Computed values

thermal ALD of RuAl on Al-terminated RuAl(100) from RuO4, then AlH(CH3)2 (doses: 10 Pa for 2 s then 100 Pa for 10 s, with 5 s purges) was studied in a mean-field microkinetic model on optB88-vdW//rev-vdW-DF2 (worse than guessing on published processes) (remark: this model missed its lab check; saturation is unsure, as dense layers rebuild the surface; no growth of RuAl, with solid Al2O3 favoured; that may be false, as this functional puts deposition too far uphill; not yet steady), where its net Al deposition per ALD cycle at 100 °C equals 0.00 atoms/nm² and its net Ru deposition per ALD cycle at 100 °C equals 0.0076 atoms/nm². the reaction CHCH2CHC* → CCH2CHC* + H* on Ir(211) was studied in harmonic transition-state theory on optB88-vdW//rev-vdW-DF2 (remark: the same calculation in rev-vdW-DF2 missed its lab check on barriers), where its log10 k_f(200 °C) in s⁻¹ equals 10.1, its log10 k_f(300 °C) in s⁻¹ equals 10.6, its log10 k_f(400 °C) in s⁻¹ equals 11.0 and its log10 of the backward rate constant in site⁻¹ s⁻¹ at 300 °C and unit coverages equals 4.7.